Simulation summary

Ag3 Mg1 in I4/mmm, Li substituting for Mg, substituted fraction x = 1/8 by DFT (PBEsol) => substitutional energy 0.20 eV
Mg5Au in R32, Cu substituting for Au, 1 in 4 by DFT (PBEsol) => substitutional energy 1.42 eV
As1 Au1 Sr1 in Cmcm, Te substituting for As, +3% biaxial strain in the (10-10) plane (indexed on the ordered cell), 1 in 8 by PBEsol+D3(BJ) (remark: doubtful: it includes the strain energy of another functional's geometry) => substitutional energy 0.15 eV
Hf1 Nb1 S4 in P2/m, Sb substituting for Nb, substituted fraction x = 1/4 by PBE+D3(BJ) => substitutional energy 2.47 eV
ε-indium monoselenide, Bi substituting for Se (site 2 of 2), substituted fraction x = 1/16 by PBE+D3(BJ) => substitutional energy 2.00 eV
As3 In5 P2 in Cm, Hg substituting for In (next to 3 As and 1 P), substituted fraction x = 1/15 by PET-MAD-S 1.6 (machine-learned potential) => substitutional energy 1.31 eV
Cu2 Ni1 in Fm-3m, Co substituting for Ni, substituted fraction x = 1/8 by PET-OMat-S+D3(BJ) (machine-learned potential) => substitutional energy 0.73 eV
Cs1 O6 Os2 in I4<sub>1</sub>/amd, H substituting for O, substituted fraction x = 1/24 by DFT (PBE) (remark: doubtful: it includes the strain energy of another functional's geometry) => substitutional energy 2.17 eV